DFT results

We ran r2SCAN on an Ac_i[0] center in trigonal AcCuO6Te [P312] (27-atom cell, from the pure elements) (remark: doubtful: two programs disagree under PBEsol) and found that its energy of formation is -4.7 eV.

We ran PET-MAD-S 1.6 (machine-learned potential) on a H_i[0] center in tetragonal ordered SrPd2P1.5Sb0.5 [P-4m2] (30-atom cell, from the pure elements) and found that its energy of formation is 0.3 eV.

We ran r2SCAN on a Va_Rh[0] center in tetragonal Au2RhSc3 [P4/mmm] (24-atom cell, from the pure elements) and found that its energy of formation is 2.6 eV.

When a neutral Pt vacancy in Ta6PtSn [Pm-3] (32-atom cell, from the pure elements) is calculated with PBEsol, the energy of formation is 5.4 eV.

We ran r2SCAN on a H_i[0] center in monoclinic MgO7Zn6 [Cm] (28-atom cell, from the pure elements) and found that its energy of formation is 1.7 eV.

We ran PET-OMat-S+D3(BJ) (machine-learned potential) on a Va_In[0] center (site 4 of 8) in trigonal ordered InTe0.375Se0.5S0.125 [P3m1] (48-atom cell, from the pure elements) and found that its energy of formation is 2.7 eV.

When a Va_Si[0] center (site 3 of 5) in monoclinic Ge5Si7 [P2] (48-atom cell, Ge-rich) is calculated with r2SCAN, the energy of formation is 3.4 eV.

We ran HSE06 on a Va_Al[0] center (next to 1 As and 3 P) in monoclinic ordered Ga0.25Al0.75P0.75As0.25 [Cm] (32-atom cell, from the pure elements) (remark: doubtful: it includes the strain energy of another functional's geometry) and found that its energy of formation is 6.2 eV.

When a neutral As vacancy (site 3 of 4) in Ga2AlPAs2 [C2] (48-atom cell, from the pure elements) is calculated with PBEsol, the energy of formation is 3.3 eV.

When an Ag_Zn[0] center in hexagonal Ag3LaZn2 [P6/mmm] (36-atom cell, from the pure elements) is calculated with LDA (remark: doubtful: it includes the strain energy of another functional's geometry), the energy of formation is 0.2 eV.

We ran AM05 on a Va_Ti[0] center (next to 3 Hf, 1 Ti and 12 Zn) in trigonal ordered Hf0.25Ti0.75Zn2 [P3m1] (36-atom cell, from the pure elements) (remark: doubtful: it includes the strain energy of another functional's geometry) and found that its energy of formation is 2.9 eV.

We ran PBEsol on a Va_Sr[0] center (site 2 of 2) in orthorhombic CoHfO8Sr4 [Cmmm] (28-atom cell, from the pure elements) and found that its energy of formation is 7.6 eV.

When a Ru_Al[0] center (8-fold site) in tetragonal Al6CoNi2Ru3 [I4/mmm] (24-atom cell, from the pure elements) is calculated with PBEsol, the energy of formation is 2.8 eV.

We ran HSE06 on a Va_Te[0] center (site 1 of 2) in triclinic ordered Sc3SiTe1.5Se0.5 [P-1] (36-atom cell, from the pure elements) (remark: doubtful: it includes the strain energy of another functional's geometry) and found that its energy of formation is 3.8 eV.

We ran r2SCAN+D3(BJ) on a Va_Ti[0] center in a sheet of Se6Ti2Zr (27-atom cell, from the pure elements) (remark: doubtful: it includes the strain energy of another functional's geometry) and found that its energy of formation is 5.3 eV.

We ran PBEsol on a C_i[0] center in tetragonal Nb5Pd2 [I4/mmm] (35-atom cell, Nb-rich) and found that its energy of formation is -0.4 eV.

We ran r2SCAN+D3(BJ) on a Va_S[0] center (site 2 of 7) in monoclinic S7SeTaW3 [Cm] (24-atom cell, from the pure elements) and found that its energy of formation is 3.9 eV.

When a Va_Te[0] center (site 3 of 3) in rhombohedral ordered Mg0.5Cd0.5Se0.25Te0.75 [R3m] (32-atom cell, from the pure elements) is calculated with r2SCAN, the energy of formation is 3.0 eV.

When a Va_Ag[0] center in tetragonal AgCu2Pd3 [P4/mmm] (24-atom cell, from the pure elements) is calculated with PBEsol, the energy of formation is 1.8 eV.

We ran PBEsol on a Va_Cu[0] center in trigonal Ca2Cu2Mg [P-3m1] (30-atom cell, from the pure elements) (remark: doubtful) and found that its energy of formation is 0.1 eV.

We ran SG4 on a H_i[0] center in trigonal MoN3NbZr [P-3m1] (48-atom cell, from the pure elements) (remark: doubtful: it includes the strain energy of another functional's geometry) and found that its energy of formation is 0.5 eV.

When a Va_Ta[0] center in tetragonal Rh9Sc2Ta [P4/mmm] (48-atom cell, from the pure elements) is calculated with MACE-MPA-0 (machine-learned potential), the energy of formation is 4.6 eV.

When a Sr_i[0] center in tetragonal LaSi4Sr [I-4m2] (30-atom cell, from the pure elements) is calculated with r2SCAN, the energy of formation is 4.9 eV.

We ran rVV10 on a neutral Ta-on-Mo antisite in Ta2MoSe4Te2 [P3m1] (36-atom cell, from the pure elements) (remark: doubtful: the cells may differ in a second way, such as a distortion that only some of them made, so their differences needn't come from the stated change) and found that its energy of formation is 0.0 eV.